Formula  Symmetry  Case  Theory  Remark  Result
film of Mo2C (010) on CsCl (110)  -  -  r2SCAN+rVV10  -  closest atomic contact across the interface 2.59 Å; interface dipole 2.83 eV
film of Ir (110) on Cu2SiSe3 (010)  -  -  r2SCAN+rVV10  -  closest atomic contact across the interface 2.38 Å; interface dipole 0.289 eV
Ru2Si (100) contact to GaAs (110)  -  -  r2SCAN+rVV10 with HSE06 band edges  this method failed a lab check: a barrier's change between two metals on one substrate  n-type SBH 0.769 eV; p-type SBH 0.537 eV
film of NbFeSb (110) on SrMg2Bi2 (0001)  -  -  r2SCAN+rVV10  -  work of separation 1.50 J/m^2; closest atomic contact across the interface 2.53 Å; interface dipole 0.684 eV
P63/mmc Hf3Al3C5(0001) on P-3m1 AgScSe2(10-10)  -  -  r2SCAN+rVV10 with HSE06 band edges  this method failed a lab check: a barrier's change between two metals on one substrate  n-type SBH 0.504 eV; p-type SBH 0.847 eV
SrHBr (001) on AgInSe2 (101)  -  -  r2SCAN+rVV10 with HSE06 band edges  -  valence-band offset (SrHBr minus AgInSe2) -1.21 eV; conduction-band offset (SrHBr minus AgInSe2) 2.68 eV
monolayer GaTe on Zn(10-10)  -  -  r2SCAN+rVV10  -  vacuum level change (sheet-covered minus bare surface) -0.153 eV
film of GdTaO4 (001) on Cu3NbSe4 (110)  -  -  r2SCAN+rVV10  -  work of separation 0.825 J/m^2; closest atomic contact across the interface 1.87 Å; interface dipole 0.0867 eV
F-43m NbFeSb(110) on F-43m GaAs(110)  -  -  r2SCAN+rVV10 with HSE06 band edges  -  valence-band offset (NbFeSb minus GaAs) 0.611 eV; conduction-band offset (NbFeSb minus GaAs) 0.561 eV
tetragonal ZrNi2Al5  No. 139  (001) face, spin polarization neglected  r²SCAN  -  specific surface energy 2.0 J/m^2
Sc5Ge3 (0001) contact to GaP (111)B  -  -  r2SCAN+rVV10 with HSE06 band edges  this method failed a lab check: a barrier's change between two metals on one substrate  n-type SBH 0.949 eV; p-type SBH 1.26 eV
film of MoSi2 (110) on MgTiO3 (0001)  -  -  r2SCAN+rVV10  -  closest atomic contact across the interface 2.66 Å; interface dipole 0.853 eV
Sm (0001) contact to SiS2 (100)  -  -  r2SCAN+rVV10 with HSE06 band edges  this method failed a lab check: a barrier's change between two metals on one substrate; 4f levels left out  n-type SBH 1.29 eV; p-type SBH 2.59 eV
YPO4 (100) on Ba2ZrO4 (110), fit 2  -  -  r2SCAN+rVV10 with HSE06 band edges  -  valence-band offset (YPO4 minus Ba2ZrO4) -2.13 eV; conduction-band offset (YPO4 minus Ba2ZrO4) 1.13 eV
film of AgBr (100) on LiO (10-12)  -  -  r2SCAN+rVV10  -  work of separation 0.720 J/m^2; closest atomic contact across the interface 2.29 Å; interface dipole 0.422 eV
interface between Mo3Y and ZrO2  -  -  r2SCAN with HSE06 band edges  a learned potential made the glass; doubtful  p-type SBH 4.33 eV